With GGA-PBEsol, we obtain for the In₄AuPdSb₄(010) surface (C222, No. 21) (17.7 Å thin film) an electronic DOS in a window of about ±0.2 eV centered on the Fermi energy of 0.439 states/eV per atom.
With PBE+D3, we obtain for the sodium lanthanum oxide(112̄0) surface (R3̄m, No. 166) (5.5 Å thin film) a calculated minimum vertical band gap of 2.049 eV.
With HSE, we obtain for InSc₅N₆ (P3̄m1, No. 164) a calculated widest DOS gap near the Fermi level EF of 1.370 eV and a calculated occupied-unoccupied gap of 1.370 eV.
With GGA-PBEsol, we obtain for In2Ga2AlAs5 (R3m) (remark: doubtful: the gap is so narrow that the bands may be crossed or inverted) a calculated minimum vertical band gap of 0.065 eV.